Simulation summary

At the DFT (r2SCAN) level, the (101) surface of ScTi4Rh5 in P4/mmm (11.7 Å film) shows an average DOS within approximately ±0.2 eV of the Fermi level of 0.742 states/eV per atom.
According to optB88-vdW, Ba2AuTe2F2 in P-4m2 has an average DOS within approximately ±0.4 eV of the Fermi level of 0.431 states/eV per atom.
According to hybrid DFT (HSE06), Bi5Se8 in F-43m has a computed band-gap energy of 0.00 eV.
At the DFT-LDA level, La4Al3O10 in I4/mmm (remark: doubtful: it includes the strain energy of another functional's geometry) shows an enthalpy of formation of -3.69 eV per atom.
According to PBEsol+DMFT, a neutral palladium vacancy (V_Pd) in LaPdGa5 in P4/mmm (28-atom host supercell) has a max. long-lived d moment (PM state) of 0.014 μB and a largest instantaneous d-shell moment m_inst of 0.788 μB.
According to MS1, Ca3Mg7Ag4 in C2/m has an average DOS within approximately ±0.4 eV of the Fermi level of 0.508 states/eV per atom.
According to SevenNet-0 (machine-learned potential), VFe3Mn2Ge2N2 in Fmm2 (remark: doubtful) has a ΔE_mix vs. I4/mcm Fe2MnGeN and I4/mcm V2MnGeN of -9.193 meV atom⁻¹.
At the DFT (PBEsol) level, the Rb2TaCl6 (111) surface in Fm-3m (23.0 Å thick) shows an average DOS within approximately ±0.2 eV of the Fermi level of 1.024 states/eV per atom.
According to MACE-MPA-0 (machine-learned potential), a neutral aluminum vacancy (V_Al) (site 1 of 2) in HfZr2Rh2NiAl3 in Cm (27 atoms per supercell, pure elements as reference) has an E_f of 2.57 eV.
At the DFT (PBEsol) level, the Pd6Au5Ag (001) surface in P2/m (6.9 Å thick) shows a computed band-gap energy of 0.00 eV.
According to hybrid DFT (HSE06), the dilithium oxide (110) surface in P4_2/mnm (9.1 Å thick) has a computed lowest direct bandgap of 3.244 eV.
According to MACE-MPA-0 (machine-learned potential), TaW3N4 in C2 has a V/N of 10.3 Å^3/atom.
At the rev-vdW-DF2 level, Zn2In4Se7S in Pm shows a S–neighbour distance averaged over the 3 closest atoms of 2.593 Å and a Se–neighbour distance averaged over the 3 closest atoms of 2.623 Å.
According to hybrid DFT (HSE06), a substitutional yttrium impurity at the lutetium site (Y_Lu) in LuPt2Si2 in P4/nmm (site fraction 1/8) (remark: doubtful: it includes the strain energy of another functional's geometry) has a ΔE_sub of -0.42 eV.
At the MACE-MPA-0 (machine-learned potential) level, CrRu3 in P6_3/mmc shows a V/N of 13.5 Å^3/atom.
At the r2SCAN+D4 level, the sodium aurate (100) surface in Cmcm (9.0 Å thick) shows a computed band-gap energy of 0.95 eV.
According to hybrid DFT (HSE06), the LiTaIrAl (110) surface in F-43m (19.4 Å thick) has an E_vac − EF of 3.81 eV.
At the hybrid DFT (HSE06) level, a neutral nitrogen vacancy (V_N) (site 6 of 6) in InAl5N6 in P3m1 (48-atom host supercell) shows a computed energy of the lowest unoccupied state relative to the highest occupied state of 0.000 eV.
According to DFT-LDA, a neutral selenium vacancy (V_Se) (site 2 of 2) in Mo4SSe2Te5 in P3m1 (36-atom host supercell) has a total magnetization of the cell of 0.002 μB and a highest spin moment of any atom of 0.001 μB.
At the hybrid DFT (HSE06) level, the yttrium orthotantalate (110) surface in I4_1md (4.9 Å thick) shows a mean distance to the closest neighbouring atom of 1.923 Å, a distance between the top and bottom atomic planes of the slab of 4.745 Å and a shortest interatomic distance of 1.816 Å.
At the DFT (PBEsol) level, a neutral nitrogen vacancy (V_N) (next to 1 Ga and 3 In) in InGaAlN3 in P6_3mc (48-atom host supercell) (remark: doubtful) shows a total magnetization of the cell of 0.375 μB and a highest spin moment of any atom of 0.018 μB.
According to DFT (r2SCAN), the (010) surface of Cd2ZnS3 in Pmn21 (12.1 Å film) has an EA of 4.07 eV.
At the revTPSS level, Cd substituting for Cr in MgCr2O4 in I41/amd (1 in 8) (remark: doubtful: the moment doesn't fit the electron count, so bands are partly filled on this k-mesh) shows a total magnetization of the cell of 2.508 μB and a highest spin moment of any atom of 2.712 μB.
At the DFT (r2SCAN) level, the (10-10) surface of TiPo in P63/mmc (12.9 Å film) shows an average DOS within approximately ±0.2 eV of the Fermi level of 0.873 states/eV per atom.